1. m-hafnium oxide, substitutional S impurity at the O site adjacent to a substitutional S impurity at the O site, charge +1, spin 1/2, on the O site with 3 Hf at a mean 2.08 Å and the O site with 3 Hf at a mean 2.08 Å, about C1 symmetry, nucleus: Hf with 6 O at 2.04 to 2.26 Å and 1 S at 2.60 Å, 2.6 Å from the atom with the most spin: DD-PBE0 on HSE06 geometries (remark: this charge is never the stable one; the isotropic part lacks core polarization) ¹⁷⁷Hf Fermi contact hyperfine interaction -6.55 MHz, ¹⁷⁷Hf anisotropic hyperfine parameter b (A∥ = a + 2b) -0.30 MHz
2. zinc-blende ZnS, vacancy on the S sublattice adjacent to H in an interstitial position, charge -1, C2v symmetry, local vibrational mode: the 3rd highest of 3, a bend or wag of H across its bonds to Zn and Zn: RPBE at r²SCAN's lattice (remark: the cell may be too small) ω_harm (64-site cell, 1 k-point) 506 cm^-1